Computed values

DFT (r2SCAN) predicts that tetragonal ScHf2Ir3 (space group No. 123) has a width of the hyperbolic region of 0.00 eV and a mean imaginary part of the interband dielectric function from 800 to 2500 nm of 26.
DFT (r2SCAN) predicts that trigonal CaIn6Sn2 (space group No. 164) has a width of the hyperbolic region of 0.00 eV and a mean imaginary part of the interband dielectric function from 800 to 2500 nm of 91.
DFT (r2SCAN) predicts that tetragonal LaSbO (space group No. 139) has a width of the hyperbolic region of 1.85 eV and a mean imaginary part of the interband dielectric function from 800 to 2500 nm of 7.0.
DFT (r2SCAN) predicts that Sr3Ca2Rh2 (space group C2/m) has a width of the hyperbolic region of 0.00 eV and a mean imaginary part of the interband dielectric function from 800 to 2500 nm of 24.
r2SCAN+rVV10 gives monoclinic BaBiAs (space group No. 11) a width of the hyperbolic region of 1.01 eV and a mean imaginary part of the interband dielectric function from 800 to 2500 nm of 27.
DFT (r2SCAN) gives tetragonal LaGaSn2 (space group No. 123) a width of the hyperbolic region of 0.00 eV and a mean imaginary part of the interband dielectric function from 800 to 2500 nm of 64.
DFT (r2SCAN) predicts that orthorhombic La2Ni (space group No. 63) has a width of the hyperbolic region of 0.00 eV and a mean imaginary part of the interband dielectric function from 800 to 2500 nm of 48.
DFT (r2SCAN) predicts that trigonal IrCuSn2 (space group No. 164) has a width of the hyperbolic region of 0.00 eV and a mean imaginary part of the interband dielectric function from 800 to 2500 nm of 23.